Crystal & Symmetry & Case & Functional & Remark & Result \\
\hline
NbNi2 & Fd-3m & - & HSE06 & - & D(E) averaged from about 0.4 eV below to about 0.4 eV above E_F 1.124 states/eV per atom \\
Hf2O & P-3m1 & - & LDA & doubtful: it includes the strain energy of another functional's geometry & formation enthalpy -2.02 eV atom⁻¹ \\
CsAlBiH & P3m1, trigonal & - & HSE06 & - & average volume per atom 30.4 Å³ per atom \\
CrFe2Co & I-4m2, tetragonal & - & PBEsol & doubtful & lattice parameter a 3.460 Å; cell parameter along the c axis 6.908 Å; crystal density 8.940 g/cm3; average nearest-neighbor distance 2.444 Å; average distance between Co and its 12 nearest neighbours 2.445 Å \\
WCo4Cu & F-43m, cubic & - & v2-sregTM & - & reflectance at 589 nm 65.52 %; 589 nm refractive index 3.328; absorption index k at 589 nm 4.458; 193 nm refractive index 1.066; absorption index k at 193 nm 2.431 \\
Ga4P2SbAs & Cm, monoclinic & (1,1) superlattice & LDA & doubtful: the gap is so narrow that the bands may be crossed or inverted & theoretical energy band gap 0.13 eV \\
TaZn3 & P-6m2, hexagonal & - & mBEEF & - & theoretical energy band gap 0.00 eV \\
Y4PdAuPb2 & Pm & 1 + 1 superlattice & PET-OMAD-S (machine-learned potential) & - & formation enthalpy -0.74 eV atom⁻¹ \\
CdHgSn2Se2 & Pmma, orthorhombic & (2,2) superlattice & SCAN & - & reflectance at 589 nm 53.68 %; absorption index k at 589 nm 3.086; 193 nm refractive index 0.764; absorption index k at 193 nm 1.577 \\
Pd3Al & Pm-3m & - & r2SCAN & - & theoretical energy band gap 0.00 eV \\
Zr2Mn2Co2SnPb & P-4m2, tetragonal & (1,1) superlattice & rev-vdW-DF2 & not the ground state; doubtful: it includes the strain energy of another functional's geometry & formation enthalpy -0.03 eV atom⁻¹ \\
Hf2AuAl & I4/mmm, tetragonal & - & SOGGA & - & formation enthalpy -0.44 eV atom⁻¹ \\